First-principles data

Formula, Space group, Case, Method, Remark, Binding energy of the complex (positive if association is favoured) [eV]
Cu, Fm-3m, "Zn-F pair (Zn on Cu's site and F on Cu's site), 108-site supercell, 2.35 Å apart, on lattice sites 2.53 Å apart, sharing 3 host neighbours", RPBE on rescaled r²SCAN geometries, the same calculation in r2SCAN missed its lab check on indium's pairs in Cu and Ag, 0.104
elemental ruthenium (Ru), P63/mmc, "Ta_Ru + N_i defect complex, 96-site supercell, 2.05 Å apart, sharing 4 host neighbours, N beside 5 Ru", r2SCAN, not checked against measurements, 0.586
elemental rhodium (Rh), Fm-3m, "C_i-O_i defect pair, 108-site supercell, 4.15 Å apart, sharing no host neighbours, C beside 6 Rh, O beside 4 Rh", r2SCAN, not checked against measurements; may not be converged with the cell's size, 0.023
iridium (Ir), Fm-3m, "C_i-F_Ir defect pair (F off-center), 108-site supercell, 1.36 Å apart, sharing 4 host neighbours, C beside 4 Ir, F beside 12 Ir", r2SCAN, "not checked against measurements; may include binding to the vacancy beside F; the interaction reaches far, so further shells and periodic images may matter", 1.458
molybdenum (Mo), Im-3m, "Ti_Mo–Cl_Mo defect pair, 108-site supercell, 2.40 Å apart, on lattice sites 2.73 Å apart, sharing 1 host neighbour", RPBE on rescaled r²SCAN geometries, the same calculation in r2SCAN missed its lab check on indium's pairs in Cu and Ag, 0.117
aluminium (Al), Fm-3m, "Cu_Al + O_i defect complex, 108-site supercell, 4.43 Å apart, sharing 1 host neighbour, O beside 4 Al", PBEsol on rescaled r²SCAN geometries, not checked against measurements; may not be converged with the k-mesh, 0.009
RuAl, Pm-3m, "Cu-N pair (Cu on Ru's site and interstitial N), CsCl type structure, 108-site supercell, 2.18 Å apart, sharing 2 host neighbours, N beside 2 Al and 3 Ru", RPBE on rescaled r²SCAN geometries, not checked against measurements, -0.204